Relaxed structures from a DFT study of Co on Zn's site in MgZn7Se8 (F-43m)

They can include metastable forms and reference structures, such as a clean host or a free molecule. Learned potentials proposed many of the starting structures, and made any amorphous part.

A periodic cell (CoMg4Se32Zn27, charge +1, net moment 4 μB), relaxed in r2SCAN:
64
Lattice="0 11.4043 0 -11.4043 0 0 0 0 11.4043" pbc="T T T"
Zn -0.009 5.702 0
Zn -2.845 8.558 0
Zn -5.702 11.394 -0.001
Se -4.279 1.435 1.427
Se -1.434 4.278 1.426
Se -9.969 7.124 1.427
Se -7.126 9.97 1.426
Se -1.449 9.954 1.446
Se -9.943 1.461 1.459
Se -7.157 4.247 1.451
Se -4.235 7.168 1.456
Zn -5.724 2.845 2.848
Zn -0.008 2.842 2.846
Zn -8.558 5.681 2.849
Zn -0.003 8.56 2.833
Zn -8.562 11.396 2.846
Zn -2.843 11.4 2.832
Zn -2.851 5.718 2.852
Zn -5.685 8.553 2.851
Se -7.165 1.452 4.238
Se -9.951 4.239 4.238
Se -1.448 7.175 4.232
Se -4.229 9.956 4.232
Se -1.437 1.439 4.281
Se -4.302 4.309 4.284
Se -7.093 7.103 4.284
Se -9.964 9.967 4.281
Mg -5.695 0.002 5.693
Zn -8.551 2.852 5.679
Zn -2.861 2.853 5.725
Mg -11.402 5.709 5.693
Co -5.695 5.709 5.685
Zn -8.55 8.542 5.724
Zn -2.867 8.537 5.683
Zn -0.017 11.386 5.697
Se -9.967 1.436 7.119
Se -7.081 4.322 7.101
Se -4.308 7.097 7.114
Se -1.438 9.966 7.125
Se -4.236 1.45 7.163
Se -1.451 4.248 7.154
Se -9.953 7.168 7.163
Se -7.155 9.953 7.154
Zn -5.682 2.847 8.545
Zn -8.557 5.722 8.545
Zn -2.853 5.682 8.548
Zn -5.722 8.551 8.549
Zn -0.012 2.844 8.552
Zn -0.014 8.544 8.559
Zn -8.559 11.391 8.553
Zn -2.86 11.389 8.56
Se -1.463 1.456 9.936
Se -4.239 4.242 9.943
Se -7.162 7.165 9.943
Se -9.948 9.941 9.936
Se -7.122 1.436 9.963
Se -9.968 4.282 9.963
Se -1.437 7.121 9.973
Se -4.283 9.966 9.974
Mg -11.396 0.008 11.394
Zn -8.561 2.842 11.401
Zn -2.852 2.839 11.402
Mg -5.698 5.706 11.399
Zn -8.565 8.551 11.402

A periodic cell (CoMg4Se32Zn27, charge +3), relaxed in r2SCAN:
64
Lattice="0 11.4043 0 -11.4043 0 0 0 0 11.4043" pbc="T T T"
Zn -2.832 2.826 0.01
Zn -8.579 8.57 0.008
Zn -2.849 8.557 0.014
Se -4.274 1.431 1.435
Se -7.16 4.244 1.442
Se -1.44 4.279 1.436
Se -9.974 7.13 1.436
Se -7.126 9.96 1.439
Se -9.939 1.466 1.452
Se -4.251 7.155 1.461
Se -1.458 9.948 1.45
Zn -5.764 2.817 2.815
Zn -0.015 2.828 2.83
Zn -8.59 5.636 2.814
Zn -2.836 5.749 2.829
Zn -5.656 8.565 2.836
Zn -0.023 8.557 2.838
Zn -8.576 11.391 2.829
Zn -2.852 11.382 2.838
Se -7.16 1.445 4.228
Se -9.959 4.242 4.23
Se -1.468 7.156 4.246
Se -4.249 9.937 4.247
Se -1.444 1.429 4.266
Se -9.974 9.962 4.266
Se -4.389 4.348 4.385
Se -7.058 7.014 4.384
Zn -8.573 2.828 5.616
Mg -5.698 0.001 5.695
Zn 0.001 0 5.714
Co -5.666 5.739 5.667
Mg 0.001 5.707 5.695
Zn -2.839 8.565 5.657
Zn -2.817 2.815 5.763
Zn -8.589 8.585 5.761
Se -6.978 4.419 6.969
Se -9.95 1.453 7.113
Se -4.385 7.019 7.06
Se -1.442 9.962 7.123
Se -4.23 1.443 7.158
Se -1.445 4.244 7.158
Se -9.96 7.175 7.158
Se -7.159 9.955 7.156
Zn -8.568 0.014 8.559
Zn -11.386 2.832 8.562
Zn -5.622 2.83 8.565
Zn -2.815 5.639 8.588
Zn -8.568 5.776 8.553
Zn -5.764 8.587 8.589
Zn -0.014 8.574 8.575
Zn -2.832 11.389 8.575
Se -7.122 1.456 9.941
Se -1.453 1.464 9.936
Se -9.945 4.283 9.939
Se -9.939 9.952 9.935
Se -4.233 4.241 9.954
Se -1.439 7.135 9.971
Se -7.166 7.169 9.95
Se -4.272 9.966 9.972
Mg -11.401 0.003 11.399
Zn -5.726 0.004 11.395
Zn -8.567 2.837 11.383
Zn -11.398 5.68 11.39
Mg -5.7 5.706 11.397

A periodic cell (CoMg4Se32Zn27, charge +3, net moment 2 μB), relaxed in r2SCAN:
64
Lattice="0 11.4043 0 -11.4043 0 0 0 0 11.4043" pbc="T T T"
Zn -2.854 2.836 0.001
Zn -0.017 5.686 0.007
Zn -8.567 8.55 0
Zn -2.841 8.563 0.003
Zn -5.718 11.387 0.008
Se -4.278 1.435 1.427
Se -7.162 4.243 1.448
Se -1.44 4.278 1.434
Se -9.969 7.126 1.426
Se -4.227 7.177 1.449
Se -7.126 9.963 1.434
Se -1.446 9.958 1.445
Se -9.94 1.464 1.464
Zn -5.73 2.844 2.844
Zn -0.011 2.838 2.845
Zn -8.561 5.675 2.844
Zn -2.852 5.733 2.849
Zn -5.671 8.552 2.85
Zn -0.007 8.562 2.832
Zn -8.565 11.393 2.846
Zn -2.842 11.397 2.833
Se -7.164 1.458 4.231
Se -9.946 4.24 4.23
Se -1.445 7.181 4.227
Se -4.223 9.958 4.227
Se -1.434 1.437 4.278
Se -4.301 4.327 4.298
Se -7.077 7.103 4.298
Se -9.967 9.97 4.278
Mg -5.695 0.001 5.689
Zn -8.563 2.841 5.673
Zn -2.851 2.846 5.733
Co -5.701 5.703 5.689
Mg 0.001 5.709 5.689
Zn -2.858 8.546 5.671
Zn -8.558 8.552 5.732
Zn -0.02 11.383 5.71
Se -9.967 1.436 7.12
Se -7.083 4.319 7.09
Se -4.309 7.095 7.079
Se -1.439 9.965 7.125
Se -4.232 1.457 7.161
Se -1.451 4.25 7.157
Se -9.946 7.171 7.161
Se -7.153 9.952 7.156
Zn -5.677 2.839 8.556
Zn -0.013 2.836 8.558
Zn -8.564 5.726 8.554
Zn -2.851 5.677 8.555
Zn -0.012 8.545 8.559
Zn -5.728 8.553 8.555
Zn -8.566 11.39 8.557
Zn -2.858 11.39 8.56
Se -1.468 1.461 9.934
Se -4.233 4.242 9.94
Se -7.161 7.17 9.94
Se -9.943 9.936 9.933
Se -7.122 1.434 9.962
Se -9.969 4.282 9.961
Se -1.433 7.125 9.97
Se -4.28 9.97 9.971
Mg -11.395 0.009 11.391
Zn -8.571 2.833 11.399
Mg -5.697 5.707 11.401

A periodic cell (CoMg4Se32Zn27, charge -1, net moment 2 μB), relaxed in r2SCAN:
64
Lattice="0 11.4043 0 -11.4043 0 0 0 0 11.4043" pbc="T T T"
Zn -8.541 2.862 0.006
Zn -0.01 5.699 0.004
Zn -5.705 11.393 0.004
Se -4.275 1.432 1.418
Se -1.427 4.272 1.421
Se -9.971 7.128 1.418
Se -1.458 9.946 1.449
Se -7.132 9.976 1.42
Se -9.94 1.464 1.458
Se -7.151 4.254 1.458
Se -4.238 7.166 1.457
Zn -8.54 0.005 2.857
Zn -2.858 0 2.851
Zn -11.398 2.864 2.858
Zn -5.665 2.892 2.878
Zn -8.512 5.739 2.879
Zn -2.875 5.676 2.871
Zn -5.728 8.53 2.872
Zn 0.001 8.546 2.85
Se -7.153 1.474 4.24
Se -9.928 4.249 4.242
Se -1.46 7.165 4.235
Se -4.238 9.944 4.235
Se -1.425 1.432 4.27
Se -4.305 4.332 4.302
Se -7.072 7.099 4.302
Se -9.972 9.979 4.27
Mg -5.694 0.005 5.692
Zn -8.549 2.851 5.729
Zn -2.881 2.893 5.662
Mg -11.399 5.708 5.692
Zn -8.512 8.523 5.661
Zn -2.876 8.528 5.724
Zn -0.012 11.392 5.699
Co -5.767 5.637 5.762
Se -9.99 1.412 7.127
Se -4.242 1.476 7.15
Se -1.461 4.254 7.147
Se -4.306 7.098 7.069
Se -9.929 7.162 7.148
Se -7.149 9.942 7.146
Se -1.427 9.977 7.127
Se -7.156 4.248 7.157
Zn -2.865 0.004 8.534
Zn -5.728 2.851 8.55
Zn -0.014 2.86 8.535
Zn -8.556 5.677 8.548
Zn -2.882 5.738 8.508
Zn -11.4 8.54 8.535
Zn -5.666 8.521 8.508
Zn -8.541 11.388 8.535
Se -1.463 1.46 9.935
Se -4.243 4.251 9.926
Se -7.153 7.159 9.925
Se -9.943 9.941 9.935
Se -7.133 1.413 9.983
Se -9.991 4.27 9.984
Se -1.423 7.129 9.966
Se -4.276 9.98 9.966
Mg -11.4 0.003 11.397
Zn -2.862 2.861 11.391
Mg -5.695 5.709 11.397
Zn -8.542 8.541 11.39
Zn -2.859 8.545 11.392

A periodic cell (CoMg4Se32Zn27, charge -3), relaxed in r2SCAN:
64
Lattice="0 11.4043 0 -11.4043 0 0 0 0 11.4043" pbc="T T T"
Zn -2.876 8.531 0.023
Se -4.284 1.404 1.413
Se -9.939 1.471 1.444
Se -1.44 4.249 1.426
Se -10 7.122 1.414
Se -7.159 9.966 1.425
Se -7.158 4.248 1.464
Se -4.261 7.147 1.487
Se -1.464 9.941 1.457
Zn -0.013 2.837 2.868
Zn -5.645 2.895 2.893
Zn -2.925 5.607 2.908
Zn -8.508 5.762 2.893
Zn -5.803 8.483 2.91
Zn -0.028 8.524 2.863
Zn -8.573 11.395 2.865
Zn -2.881 11.377 2.863
Se -7.167 1.466 4.23
Se -9.939 4.241 4.231
Se -1.5 7.144 4.249
Se -4.262 9.906 4.249
Se -1.431 1.393 4.274
Se -10.012 9.973 4.273
Se -4.387 4.345 4.374
Se -7.058 7.018 4.375
Zn -2.897 2.899 5.627
Zn -8.505 8.508 5.625
Mg -5.702 0.004 5.693
Mg -11.402 5.705 5.694
Co -5.689 5.713 5.66
Zn -0.019 11.385 5.732
Zn -8.502 2.904 5.763
Zn -2.936 8.47 5.793
Se -7.007 4.396 6.962
Se -4.396 7.006 7.043
Se -9.98 1.426 7.123
Se -4.245 1.476 7.149
Se -1.475 4.251 7.144
Se -9.928 7.159 7.149
Se -7.154 9.93 7.144
Se -1.447 9.959 7.143
Zn -2.878 0.003 8.545
Zn -5.79 2.924 8.458
Zn -0.004 2.874 8.525
Zn -8.48 5.613 8.457
Zn -2.896 5.771 8.497
Zn -5.631 8.509 8.493
Zn 0 8.526 8.542
Zn -8.532 11.4 8.524
Se -1.457 1.464 9.93
Se -4.252 4.244 9.914
Se -7.161 7.154 9.911
Se -9.943 9.947 9.929
Se -7.123 1.431 9.958
Se -9.974 4.283 9.958
Se -1.429 7.133 9.992
Se -4.272 9.977 9.991
Mg -0.001 0.001 11.398
Zn -2.881 2.85 11.388
Zn -8.532 2.874 11.383
Mg -5.704 5.703 11.392
Zn -0.019 5.672 11.403
Zn -8.556 8.524 11.385
Zn -5.733 11.385 11.402

A periodic cell (CoMg4Se32Zn27, charge -3, net moment 2 μB), relaxed in r2SCAN:
64
Lattice="0 11.4043 0 -11.4043 0 0 0 0 11.4043" pbc="T T T"
Zn -8.525 2.879 -0.001
Se -4.284 1.414 1.415
Se -9.935 1.468 1.449
Se -1.431 4.263 1.431
Se -9.99 7.12 1.414
Se -1.466 9.937 1.441
Se -7.141 9.974 1.429
Se -7.147 4.257 1.475
Se -4.247 7.156 1.475
Zn -0.001 8.554 2.838
Zn -2.85 11.403 2.839
Zn -8.551 0.007 2.864
Zn -11.397 2.852 2.865
Zn -5.657 2.873 2.867
Zn -8.533 5.745 2.865
Zn -2.871 5.662 2.885
Zn -5.74 8.536 2.883
Se -7.154 1.473 4.246
Se -9.931 4.249 4.247
Se -1.457 7.165 4.239
Se -4.238 9.947 4.24
Se -1.411 1.405 4.271
Se -4.259 4.256 4.317
Se -7.152 7.15 4.309
Se -9.999 9.994 4.27
Co -5.729 5.686 5.585
Mg -5.698 0.004 5.701
Zn -2.825 2.852 5.685
Mg -11.4 5.706 5.701
Zn -2.895 8.507 5.739
Zn -8.554 8.58 5.685
Zn -0.005 11.399 5.729
Zn -8.521 2.882 5.756
Se -9.973 1.43 7.133
Se -7.067 4.333 7.077
Se -4.342 7.06 7.066
Se -1.443 9.961 7.133
Se -4.235 1.463 7.161
Se -1.446 4.245 7.16
Se -9.94 7.168 7.161
Se -7.157 9.958 7.16
Zn -8.532 0.017 8.544
Zn -11.385 2.871 8.544
Zn -5.743 2.88 8.52
Zn -8.522 5.659 8.518
Zn -2.879 5.735 8.497
Zn -5.669 8.524 8.497
Zn -0.019 8.531 8.559
Zn -2.872 11.384 8.56
Se -1.459 1.463 9.933
Se -4.242 4.248 9.932
Se -7.156 7.161 9.931
Se -9.941 9.944 9.934
Se -7.126 1.438 9.978
Se -9.964 4.278 9.977
Se -1.44 7.111 9.977
Se -4.293 9.963 9.976
Mg 0 -0.001 11.399
Zn -2.87 2.851 11.402
Mg -5.7 5.703 11.399
Zn -0.009 5.679 11.395
Zn -8.552 8.533 11.401
Zn -2.866 8.537 11.393
Zn -5.724 11.395 11.394

A periodic cell (CoMg4Se32Zn27, charge -2, net moment 1 μB), relaxed in r2SCAN:
64
Lattice="0 11.4043 0 -11.4043 0 0 0 0 11.4043" pbc="T T T"
Zn -5.726 0.003 0.002
Zn -11.4 5.678 0.003
Zn -2.854 8.549 -0.001
Se -4.284 1.427 1.419
Se -9.937 1.465 1.447
Se -7.16 4.243 1.445
Se -1.446 4.272 1.422
Se -9.976 7.119 1.419
Se -7.13 9.956 1.422
Se -4.242 7.162 1.456
Se -1.456 9.948 1.456
Zn -0.011 2.852 2.843
Zn 0 8.539 2.845
Zn -8.55 11.39 2.842
Zn -2.864 11.403 2.846
Zn -5.675 2.885 2.868
Zn -8.518 5.729 2.869
Zn -2.897 5.663 2.887
Zn -5.74 8.506 2.887
Se -7.164 1.458 4.225
Se -9.945 4.239 4.226
Se -1.463 7.159 4.237
Se -4.244 9.939 4.238
Se -1.432 1.426 4.267
Se -4.34 4.315 4.319
Se -7.09 7.064 4.32
Se -9.978 9.971 4.266
Zn -11.4 0.003 5.693
Mg -5.701 0.006 5.69
Zn -8.544 2.858 5.719
Zn -2.88 2.887 5.658
Mg -11.397 5.702 5.69
Zn -8.518 8.524 5.658
Zn -2.847 8.555 5.721
Co -5.647 5.758 5.808
Se -9.981 1.421 7.122
Se -4.242 1.469 7.146
Se -1.459 4.25 7.144
Se -7.108 4.296 7.059
Se -9.935 7.162 7.146
Se -7.153 9.943 7.143
Se -1.41 9.994 7.132
Se -4.239 7.165 7.151
Zn -2.861 0.012 8.54
Zn -5.741 2.879 8.512
Zn 0 2.864 8.527
Zn -8.526 5.663 8.512
Zn -2.838 5.726 8.542
Zn -11.391 8.543 8.541
Zn -5.678 8.565 8.543
Zn -8.538 11.402 8.527
Se -1.455 1.468 9.934
Se -4.244 4.252 9.924
Se -7.152 7.159 9.925
Se -9.934 9.948 9.935
Se -7.129 1.429 9.958
Se -9.974 4.274 9.959
Se -1.406 7.132 9.987
Se -4.271 9.997 9.988
Mg -11.402 0.002 11.398
Zn -8.54 2.862 11.382
Zn -2.872 2.851 11.392
Mg -5.699 5.704 11.399
Zn -8.552 8.53 11.392

A periodic cell (CoMg4Se32Zn27, net moment 3 μB), relaxed in r2SCAN:
64
Lattice="0 11.4043 0 -11.4043 0 0 0 0 11.4043" pbc="T T T"
Zn -2.856 8.547 0.001
Se -4.282 1.431 1.429
Se -7.158 4.246 1.448
Se -1.429 4.277 1.422
Se -9.972 7.122 1.429
Se -7.127 9.975 1.422
Se -9.94 1.463 1.458
Se -4.242 7.161 1.461
Se -1.457 9.946 1.451
Zn -0.008 8.548 2.848
Zn -2.855 11.396 2.848
Zn -0.006 2.847 2.851
Zn -5.713 2.862 2.859
Zn -8.542 5.69 2.859
Zn -2.863 5.694 2.858
Zn -5.71 8.541 2.858
Zn -8.557 11.397 2.85
Se -7.164 1.458 4.238
Se -9.946 4.24 4.238
Se -1.463 7.159 4.239
Se -4.245 9.941 4.239
Se -1.435 1.429 4.276
Se -4.293 4.291 4.289
Se -7.113 7.111 4.288
Se -9.974 9.969 4.276
Mg -5.697 0.004 5.696
Zn 0 -0.001 5.701
Zn -8.538 2.866 5.701
Zn -2.864 2.861 5.706
Mg -11.4 5.707 5.696
Co -5.691 5.713 5.691
Zn -8.543 8.54 5.705
Zn -2.863 8.541 5.701
Se -9.968 1.435 7.118
Se -7.102 4.302 7.101
Se -4.29 7.113 7.111
Se -1.429 9.975 7.121
Se -4.242 1.461 7.161
Se -1.455 4.247 7.153
Se -9.943 7.162 7.16
Se -7.157 9.949 7.153
Zn -5.706 2.864 8.539
Zn -0.001 2.85 8.545
Zn -8.541 5.698 8.539
Zn -2.862 5.693 8.54
Zn -5.711 8.542 8.54
Zn -0.006 8.546 8.549
Zn -8.553 11.402 8.546
Zn -2.857 11.398 8.549
Se -1.461 1.46 9.935
Se -4.242 4.241 9.941
Se -7.162 7.162 9.941
Se -9.944 9.943 9.936
Se -7.125 1.433 9.964
Se -9.971 4.278 9.964
Se -1.433 7.124 9.969
Se -4.28 9.97 9.969
Mg -11.399 0.005 11.398
Zn -5.705 -0.001 11.397
Zn -2.856 2.846 11.401
Zn -8.553 2.851 11.398
Mg -5.697 5.707 11.398
Zn 0 5.699 11.398
Zn -8.558 8.547 11.4

A periodic cell (CoMg4Se32Zn27, charge +2, net moment 1 μB), relaxed in r2SCAN:
64
Lattice="0 11.4043 0 -11.4043 0 0 0 0 11.4043" pbc="T T T"
Zn -2.853 2.84 0.004
Zn -8.563 8.55 0.004
Se -4.282 1.432 1.428
Se -7.165 4.24 1.444
Se -1.438 4.28 1.431
Se -9.971 7.122 1.427
Se -4.231 7.173 1.442
Se -7.124 9.966 1.431
Se -1.452 9.951 1.448
Se -9.943 1.46 1.467
Zn -5.733 2.847 2.848
Zn -0.013 2.841 2.848
Zn -8.557 5.672 2.847
Zn -2.851 5.735 2.844
Zn -5.67 8.553 2.844
Zn -0.001 8.558 2.839
Zn -8.562 11.391 2.848
Zn -2.845 11.402 2.839
Se -7.163 1.458 4.234
Se -9.946 4.241 4.234
Se -1.45 7.173 4.23
Se -4.231 9.954 4.23
Se -1.436 1.434 4.279
Se -4.3 4.322 4.298
Se -7.082 7.104 4.298
Se -9.97 9.968 4.278
Mg -5.695 -0.001 5.692
Zn -2.855 2.847 5.735
Zn -8.551 2.853 5.682
Co -5.689 5.715 5.686
Mg 0 5.709 5.692
Zn -8.557 8.549 5.735
Zn -2.852 8.552 5.672
Zn -0.005 11.399 5.719
Se -9.966 1.437 7.12
Se -7.084 4.319 7.079
Se -4.303 7.101 7.083
Se -1.437 9.967 7.12
Se -4.24 1.458 7.162
Se -1.45 4.243 7.16
Se -9.946 7.163 7.162
Se -7.16 9.954 7.16
Zn -5.69 2.854 8.545
Zn -8.549 5.713 8.545
Zn -0.001 2.832 8.563
Zn -2.853 5.671 8.556
Zn -5.733 8.551 8.556
Zn -0.012 8.55 8.555
Zn -8.571 11.402 8.564
Zn -2.853 11.392 8.555
Se -1.469 1.458 9.939
Se -4.24 4.24 9.942
Se -7.164 7.164 9.942
Se -9.946 9.935 9.939
Se -7.127 1.437 9.959
Se -9.967 4.277 9.959
Se -1.431 7.123 9.966
Se -4.28 9.972 9.966
Mg -11.4 0.004 11.397
Zn -8.572 2.832 11.397
Mg -5.696 5.708 11.401
Zn -0.004 5.678 11.4
Zn -2.842 8.561 11.397
Zn -5.725 11.399 11.4

A periodic cell (CoMg4Se32Zn27, charge +2, net moment 5 μB), relaxed in r2SCAN with forces of up to 0.13 eV/Å left:
64
Lattice="0 11.4043 0 -11.4043 0 0 0 0 11.4043" pbc="T T T"
Zn -8.557 2.846 0.016
Zn -0.025 5.71 0.016
Zn -5.693 11.379 0.016
Se -4.281 1.435 1.428
Se -1.438 4.274 1.43
Se -9.969 7.123 1.428
Se -4.224 7.179 1.443
Se -7.13 9.966 1.43
Se -1.444 9.96 1.438
Se -9.94 1.463 1.458
Se -7.154 4.25 1.451
Zn -5.722 2.846 2.848
Zn -0.006 2.836 2.847
Zn -8.558 5.682 2.848
Zn -0.008 8.566 2.83
Zn -8.567 11.396 2.847
Zn -2.838 11.396 2.83
Zn -2.862 5.72 2.854
Zn -5.683 8.541 2.854
Se -7.167 1.455 4.232
Se -9.949 4.238 4.232
Se -1.449 7.176 4.224
Se -4.228 9.955 4.224
Se -1.434 1.435 4.276
Se -4.299 4.303 4.3
Se -7.1 7.105 4.299
Se -9.969 9.97 4.277
Mg -5.697 0.003 5.693
Zn -8.566 2.838 5.676
Zn -2.855 2.844 5.72
Mg -11.401 5.707 5.693
Co -5.701 5.703 5.696
Zn -8.559 8.548 5.72
Zn -2.857 8.547 5.678
Zn -0.02 11.384 5.69
Se -9.97 1.433 7.12
Se -7.09 4.315 7.086
Se -4.298 7.105 7.086
Se -7.154 9.949 7.15
Se -1.432 9.972 7.125
Se -4.236 1.455 7.165
Se -1.455 4.25 7.15
Se -9.949 7.167 7.164
Zn -2.856 5.683 8.548
Zn -5.721 8.548 8.548
Zn -5.677 2.836 8.565
Zn -0.019 2.846 8.552
Zn -8.568 5.727 8.566
Zn -0.006 8.55 8.562
Zn -8.558 11.384 8.552
Zn -2.854 11.397 8.562
Se -1.461 1.461 9.936
Se -4.236 4.241 9.944
Se -7.163 7.168 9.944
Se -9.942 9.943 9.936
Se -7.123 1.432 9.968
Se -9.972 4.28 9.968
Se -1.434 7.122 9.962
Se -4.282 9.97 9.962
Mg -11.391 0.013 11.388
Zn -2.856 2.835 11.4
Mg -5.696 5.708 11.399
Zn -8.569 8.548 11.4
Zn -2.836 8.567 11.402

A periodic cell (CoMg4Se32Zn27, charge +1, atomic moments summing to 3.5 μB), relaxed in r2SCAN:
64
Lattice="0 11.4043 0 -11.4043 0 0 0 0 11.4043" pbc="T T T"
Mg -11.4 0.018 0.009
Zn -11.392 5.692 0.01
Zn -2.86 8.551 0.003
Se -4.283 1.424 1.421
Se -9.979 7.143 1.413
Se -1.449 9.942 1.445
Se -7.138 9.987 1.423
Se -9.94 1.512 1.493
Se -1.423 4.238 1.458
Se -7.151 4.251 1.453
Se -4.239 7.16 1.466
Co -11.397 2.858 2.844
Zn -8.545 5.722 2.821
Zn -0.012 8.546 2.847
Zn -2.846 11.387 2.822
Zn -5.702 2.851 2.851
Zn -2.86 5.71 2.877
Zn -5.706 8.554 2.852
Zn -8.551 11.388 2.879
Se -7.158 1.463 4.238
Se -1.4 1.478 4.228
Se -9.943 4.207 4.195
Se -1.457 7.167 4.245
Se -4.229 9.953 4.235
Se -4.284 4.282 4.279
Se -7.136 7.131 4.276
Se -9.987 9.966 4.276
Mg -5.692 0.002 5.7
Zn -8.55 2.824 5.718
Zn -2.845 2.88 5.718
Mg -11.401 5.696 5.685
Zn -5.711 5.711 5.718
Zn -8.557 8.549 5.722
Zn -2.859 8.545 5.705
Zn -11.386 11.393 5.71
Se -9.988 1.427 7.137
Se -7.138 4.278 7.121
Se -4.278 7.134 7.13
Se -1.425 9.987 7.118
Se -4.228 1.467 7.152
Se -1.449 4.26 7.164
Se -9.954 7.158 7.155
Se -7.161 9.954 7.152
Zn -5.703 2.852 8.549
Zn -5.708 8.562 8.546
Zn -0.013 2.855 8.559
Zn -8.551 5.714 8.553
Zn -2.861 5.7 8.555
Zn -0.007 8.537 8.567
Zn -8.556 11.385 8.554
Zn -2.857 11.401 8.558
Se -1.456 1.457 9.94
Se -4.241 4.239 9.946
Se -7.161 7.172 9.935
Se -9.955 9.953 9.946
Se -7.135 1.427 9.973
Se -9.98 4.288 9.964
Se -1.431 7.115 9.991
Se -4.276 9.976 9.973
Zn -2.862 2.825 11.391
Zn -8.542 2.881 11.383
Mg -5.696 5.715 11.392
Zn -8.553 8.554 11.389
Zn -5.71 11.388 11.393

A periodic cell (CoMg4Se32Zn27, charge +3), relaxed in r2SCAN:
64
Lattice="0 11.4043 0 -11.4043 0 0 0 0 11.4043" pbc="T T T"
Mg -5.703 5.698 0.003
Se -4.287 1.423 1.418
Se -9.987 7.125 1.432
Se -1.443 9.932 1.442
Se -7.142 9.978 1.425
Se -7.163 4.226 1.475
Se -1.363 4.169 1.531
Se -4.224 7.156 1.456
Se -10.025 1.549 1.592
Co -11.388 2.887 2.822
Zn -8.529 5.73 2.798
Zn -0.02 8.54 2.845
Zn -2.857 11.374 2.761
Zn -5.691 2.842 2.857
Zn -2.889 5.734 2.916
Zn -5.68 8.557 2.872
Zn -8.522 11.358 2.925
Se -1.285 1.568 4.128
Se -7.154 1.463 4.239
Se -10.018 4.114 4.157
Se -1.459 7.167 4.239
Se -4.199 9.973 4.233
Se -4.288 4.281 4.277
Se -7.137 7.115 4.277
Se -9.982 9.956 4.27
Zn -8.518 2.778 5.749
Zn -2.858 2.937 5.73
Zn -5.708 5.719 5.736
Mg -0.023 5.713 5.703
Zn -8.536 8.544 5.733
Zn -2.853 8.56 5.711
Zn -11.322 11.371 5.734
Mg -5.678 11.398 5.707
Se -9.98 1.431 7.147
Se -4.2 1.467 7.134
Se -7.141 4.278 7.129
Se -4.268 7.14 7.129
Se -1.415 10.001 7.105
Se -1.443 4.257 7.17
Se -9.938 7.149 7.157
Se -7.145 9.946 7.161
Zn -5.681 2.829 8.548
Zn -2.853 11.393 8.546
Zn -0.02 2.854 8.56
Zn -8.547 5.719 8.573
Zn -2.853 5.716 8.556
Zn -5.705 8.543 8.563
Zn 0 8.553 8.552
Zn -8.535 11.375 8.562
Se -1.459 1.462 9.938
Se -4.224 4.246 9.948
Se -7.152 7.158 9.95
Se -7.139 1.426 9.992
Se -9.989 4.268 9.978
Se -1.417 7.111 9.992
Se -9.94 9.951 9.956
Se -4.269 9.978 9.969
Mg -0.024 -0.001 11.393
Zn -2.889 2.785 11.37
Zn -8.532 2.905 11.376
Zn -11.356 5.716 11.386
Zn -8.55 8.534 11.386
Zn -2.854 8.544 11.387
Zn -5.711 11.371 11.387

A periodic cell (CoMg4Se32Zn27, charge +3, atomic moments summing to 2 μB), relaxed in r2SCAN with forces of up to 0.11 eV/Å left:
64
Lattice="0 11.4043 0 -11.4043 0 0 0 0 11.4043" pbc="T T T"
Mg -0.004 0.015 0.005
Zn -11.379 5.692 0.009
Zn -2.861 8.549 0.007
Se -4.281 1.428 1.417
Se -7.155 4.254 1.449
Se -9.972 7.146 1.41
Se -1.449 9.943 1.446
Se -7.136 9.981 1.42
Se -9.944 1.53 1.509
Se -1.412 4.232 1.469
Se -4.235 7.163 1.464
Co -11.398 2.859 2.843
Zn -5.706 2.858 2.842
Zn -8.542 5.724 2.816
Zn -0.01 8.543 2.841
Zn -2.86 11.379 2.816
Zn -2.868 5.719 2.886
Zn -5.705 8.55 2.859
Zn -8.544 11.378 2.884
Se -7.163 1.474 4.228
Se -1.39 1.487 4.216
Se -9.945 4.193 4.175
Se -1.455 7.172 4.239
Se -4.227 9.952 4.234
Se -4.282 4.283 4.275
Se -7.138 7.13 4.276
Se -9.983 9.968 4.272
Mg -5.695 0.003 5.699
Zn -8.543 2.819 5.728
Zn -2.859 2.885 5.728
Zn -5.717 5.712 5.722
Mg -0.003 5.697 5.689
Zn -8.557 8.545 5.729
Zn -2.862 8.544 5.704
Zn -11.38 11.377 5.728
Se -9.983 1.431 7.138
Se -7.134 4.283 7.125
Se -4.275 7.133 7.13
Se -1.429 9.984 7.12
Se -4.226 1.468 7.154
Se -1.45 4.258 7.165
Se -9.953 7.162 7.155
Se -7.161 9.954 7.152
Zn -5.712 8.559 8.547
Zn -5.703 2.844 8.554
Zn -0.012 2.86 8.563
Zn -8.55 5.725 8.551
Zn -2.863 5.697 8.558
Zn -0.012 8.533 8.572
Zn -8.557 11.377 8.561
Zn -2.863 11.397 8.56
Se -1.457 1.462 9.933
Se -4.236 4.24 9.943
Se -7.158 7.177 9.931
Se -9.955 9.953 9.943
Se -7.136 1.427 9.975
Se -9.972 4.292 9.959
Se -1.429 7.109 9.998
Se -4.275 9.975 9.975
Zn -2.869 2.817 11.384
Zn -8.54 2.887 11.38
Mg -5.697 5.717 11.391
Zn -8.553 8.556 11.379
Zn -5.718 11.383 11.394
